Simulation summary

1. HBr* → Br* + H* on Mo(111): harmonic transition-state theory on RPBE//rev-vdW-DF2 (remark: the saddle is mainly another motion than the bond's breaking) log10 k_f(200 °C) in s⁻¹ 12.8, log10 k_f(300 °C) in s⁻¹ 12.9, log10 k_f(400 °C) in s⁻¹ 12.9, log10 of the reverse reaction rate per site in s⁻¹ at unit coverages and 300 °C -7.5, log10 of the reactive sticking coefficient at 300 °C -1.5
2. surface reaction cyclo[CCH2CH2CHCHCH2CH2CH](ads) → cyclo[CCCH2CH2CHCHCH2CH2](ads) + H(ads) on Ru(0001): harmonic transition-state theory on rev-vdW-DF2 (remark: this method missed its lab check on barriers) log10 k_f(200 °C) in s⁻¹ 13.0, log10 k_f(300 °C) in s⁻¹ 13.1, log10 k_f(400 °C) in s⁻¹ 13.1, log10 of the reverse reaction rate per site in s⁻¹ at unit coverages and 300 °C 7.4
3. reaction Ir(hfac)* → Ir(CF3C(O)CC(CF3)O)* + H* on Ir(111), hfac: hexafluoroacetylacetonate: harmonic transition-state theory on RPBE//rev-vdW-DF2 log10 k_f(200 °C) in s⁻¹ -13.3, log10 k_f(300 °C) in s⁻¹ -8.8, log10 k_f(400 °C) in s⁻¹ -5.6, log10 of the reverse reaction rate per site in s⁻¹ at unit coverages and 300 °C 2.8
4. SiH3CH3(a) → SiH2CH3(a) + H(a) on the Si-terminated (111) face of TiSi2, Strukturbericht C54: harmonic transition-state theory on r2SCAN+rVV10//rev-vdW-DF2 (remark: the same calculation in rev-vdW-DF2 missed its lab check on barriers; only an estimate, as no saddle converged) log10 k_f(200 °C) in s⁻¹ 12.1, log10 k_f(300 °C) in s⁻¹ 12.0, log10 k_f(400 °C) in s⁻¹ 12.0, log10 of the reverse reaction rate per site in s⁻¹ at unit coverages and 300 °C 8.9, log10 of the reactive sticking coefficient at 300 °C -0.3
5. Al(CH3CH(CH2)CH3)2Cl* decomposition to Al(CH3CH(CH2)CH3)Cl* and CH3CH(CH2)CH3* on the Al-terminated (110) surface of Al3Ta: harmonic transition-state theory on rev-vdW-DF2 (remark: this method missed its lab check on barriers; a pose with a barely broken bond is lower) log10 k_f(200 °C) in s⁻¹ 10.8, log10 k_f(300 °C) in s⁻¹ 11.1, log10 k_f(400 °C) in s⁻¹ 11.3
6. the reaction CH3CNHCH3* → CH3CNHCH2* + H* on Ni/Si-terminated NiSi(111): harmonic transition-state theory on optB88-vdW//rev-vdW-DF2 (remark: the same calculation in rev-vdW-DF2 missed its lab check on barriers) log10 k_f(200 °C) in s⁻¹ -3.7, log10 k_f(300 °C) in s⁻¹ -0.8, log10 k_f(400 °C) in s⁻¹ 1.3, log10 of the reverse reaction rate per site in s⁻¹ at unit coverages and 300 °C -2.2
7. the reaction Ta((CH3)3CN)(N(CH3)2)(NH2)* + H* → Ta((CH3)3CN)(NH2)* + HN(CH3)2* on N-terminated ε-TaN(10-11): harmonic transition-state theory on rev-vdW-DF2 (remark: this method missed its lab check on barriers; the saddle is only one stage's, and another may be higher; a much lower path may exist; DFT didn't follow the whole path) log10 of the forward rate coefficient in s⁻¹ per surface site at 200 °C, for unit coverages of the reactants -8.9, log10 of the forward rate coefficient in s⁻¹ per surface site at 300 °C, for unit coverages of the reactants -5.1, log10 of the forward rate coefficient in s⁻¹ per surface site at 400 °C, for unit coverages of the reactants -2.5, log10 of the reverse reaction rate per site in s⁻¹ at unit coverages and 300 °C 2.6
8. CH(ads) → C(ads) + H(ads) over Si-terminated NiSi2 (111): harmonic transition-state theory on optB88-vdW//rev-vdW-DF2 (remark: the same calculation in rev-vdW-DF2 missed its lab check on barriers) log10 k_f(200 °C) in s⁻¹ -3.5, log10 k_f(300 °C) in s⁻¹ -0.5, log10 k_f(400 °C) in s⁻¹ 1.5, log10 of the reverse reaction rate per site in s⁻¹ at unit coverages and 300 °C 6.9
9. the reaction Rh(acac)(cod)* → Rh(acac)* + cod* on Rh(111), acac: acetylacetonate, cod: 1,5-cyclooctadiene: harmonic transition-state theory on r2SCAN+rVV10//rev-vdW-DF2 (remark: the same calculation in rev-vdW-DF2 missed its lab check on barriers; the path may rise further; only an estimate, as no saddle converged; the slab's lower magnetic state isn't used) log10 k_f(200 °C) in s⁻¹ -1.5, log10 k_f(300 °C) in s⁻¹ 1.2, log10 k_f(400 °C) in s⁻¹ 3.1, log10 of the reverse reaction rate per site in s⁻¹ at unit coverages and 300 °C 6.1, log10 of the reactive sticking coefficient at 300 °C 0.0
10. loss of one H atom from adsorbed NH2 to the surface, forming NH* and H*, on Al-terminated Al3Ti(110): harmonic transition-state theory on rev-vdW-DF2 (remark: this method missed its lab check on barriers) log10 k_f(200 °C) in s⁻¹ 5.4, log10 k_f(300 °C) in s⁻¹ 6.8, log10 k_f(400 °C) in s⁻¹ 7.7, log10 of the reverse reaction rate per site in s⁻¹ at unit coverages and 300 °C 4.3
11. loss of one H atom from adsorbed CH2CHC to the surface, forming CHCHC* and H*, on Si-terminated Mo3Si(110): harmonic transition-state theory on r2SCAN+rVV10//rev-vdW-DF2 (remark: the same calculation in rev-vdW-DF2 missed its lab check on barriers) log10 k_f(200 °C) in s⁻¹ 5.4, log10 k_f(300 °C) in s⁻¹ 6.7, log10 k_f(400 °C) in s⁻¹ 7.7, log10 of the reverse reaction rate per site in s⁻¹ at unit coverages and 300 °C 7.1
12. elementary step *Cp → *cyclo[CCHCHCHCH] + *H on the Al/Rh termination of RhAl(110): harmonic transition-state theory on optB88-vdW//rev-vdW-DF2 (remark: the same calculation in rev-vdW-DF2 missed its lab check on barriers) log10 k_f(200 °C) in s⁻¹ 3.7, log10 k_f(300 °C) in s⁻¹ 5.4, log10 k_f(400 °C) in s⁻¹ 6.5, log10 of the reverse reaction rate per site in s⁻¹ at unit coverages and 300 °C 8.2
13. Al(C2H5)3Cl(a) → Al(C2H5)2Cl(a) + C2H5(a), IrAl(110), Al/Ir termination: harmonic transition-state theory on RPBE//rev-vdW-DF2 (remark: a bond is so stretched that an adsorbate may be little more than its pieces; the barrier may be far too high, as the path may not begin at the reactant's lowest pose; the path may not begin at the reactant's pose; no saddle was found on the path) log10 k_f(200 °C) in s⁻¹ 11.5, log10 k_f(300 °C) in s⁻¹ 11.9, log10 k_f(400 °C) in s⁻¹ 12.3
14. dissociation of Al(Me-amd)Cl* into AlCl* and Me-amd* on Al/Sc-terminated Al3Sc(111), Me-amd: N,N'-dimethylacetamidinate: harmonic transition-state theory on rev-vdW-DF2 (remark: this method missed its lab check on barriers) log10 k_f(200 °C) in s⁻¹ 7.1, log10 k_f(300 °C) in s⁻¹ 7.8, log10 k_f(400 °C) in s⁻¹ 8.3, log10 of the reverse reaction rate per site in s⁻¹ at unit coverages and 300 °C 10.9
15. elementary step SiClOH* + * → OH* + SiCl* on tetragonal MoSi2(112) with Si termination: harmonic transition-state theory on rev-vdW-DF2 (remark: this method missed its lab check on barriers; the surface itself rearranges) log10 k_f(200 °C) in s⁻¹ 8.0, log10 k_f(300 °C) in s⁻¹ 8.8, log10 k_f(400 °C) in s⁻¹ 9.3, log10 of the reverse reaction rate per site in s⁻¹ at unit coverages and 300 °C 7.0
16. loss of one H atom from adsorbed RuH(PF3)4 to the surface, forming Ru(PF3)4* and H*, on Al-terminated RuAl(100): harmonic transition-state theory on RPBE//rev-vdW-DF2 (remark: only an estimate, as no saddle converged) log10 k_f(200 °C) in s⁻¹ 8.0, log10 k_f(300 °C) in s⁻¹ 8.9, log10 k_f(400 °C) in s⁻¹ 9.4, log10 of the reverse reaction rate per site in s⁻¹ at unit coverages and 300 °C 6.4
17. loss of one F atom from adsorbed SiH2F2 to the surface, forming SiH2F* and F*, on Si-terminated TaSi2(10-12): harmonic transition-state theory on r2SCAN+rVV10//rev-vdW-DF2 (remark: the same calculation in rev-vdW-DF2 missed its lab check on barriers) log10 k_f(200 °C) in s⁻¹ 6.3, log10 k_f(300 °C) in s⁻¹ 7.4, log10 k_f(400 °C) in s⁻¹ 8.2, log10 of the reverse reaction rate per site in s⁻¹ at unit coverages and 300 °C 8.5, log10 of the reactive sticking coefficient at 300 °C -1.5
18. *CH2C(OH)CHCO → *CH2C(O)CHCO + *H over Ni(111): harmonic transition-state theory on r2SCAN+rVV10//rev-vdW-DF2 (remark: the same calculation in rev-vdW-DF2 missed its lab check on barriers) log10 k_f(200 °C) in s⁻¹ 7.7, log10 k_f(300 °C) in s⁻¹ 8.6, log10 k_f(400 °C) in s⁻¹ 9.2, log10 of the reverse reaction rate per site in s⁻¹ at unit coverages and 300 °C 2.8, log10 of the reactive sticking coefficient at 300 °C 0.0
19. step in which adsorbed Si2H6 and adsorbed I react to give adsorbed SiH3SiH2 and adsorbed HI on Cu(111): harmonic transition-state theory on optB88-vdW//rev-vdW-DF2 (remark: the same calculation in rev-vdW-DF2 missed its lab check on barriers; an adsorbate has partly split; close to its periodic image, so may depend on the cell's size; only an estimate, as no saddle converged) log10 of the forward rate coefficient in s⁻¹ per surface site at 200 °C, for unit coverages of the reactants -2.8, log10 of the forward rate coefficient in s⁻¹ per surface site at 300 °C, for unit coverages of the reactants 0.0, log10 of the forward rate coefficient in s⁻¹ per surface site at 400 °C, for unit coverages of the reactants 1.9
20. CH3C(CH2)NCHCNC(ads) → CH3C(CH2)NCHC(ads) + CN(ads) on δ-Ni2Si(100) with Ni termination, axes b < a < c: harmonic transition-state theory on RPBE//rev-vdW-DF2 log10 k_f(200 °C) in s⁻¹ 5.9, log10 k_f(300 °C) in s⁻¹ 7.2, log10 k_f(400 °C) in s⁻¹ 8.1
21. the reaction cyclo[CH2CH2CH2CH2CH]* → cyclo[CH2CH2CH2CHCH]* + H* on Ru/Si-terminated CsCl-type RuSi(110): harmonic transition-state theory on rev-vdW-DF2 (remark: this method missed its lab check on barriers) log10 k_f(200 °C) in s⁻¹ 8.1, log10 k_f(300 °C) in s⁻¹ 9.0, log10 k_f(400 °C) in s⁻¹ 9.6, log10 of the reverse reaction rate per site in s⁻¹ at unit coverages and 300 °C 6.0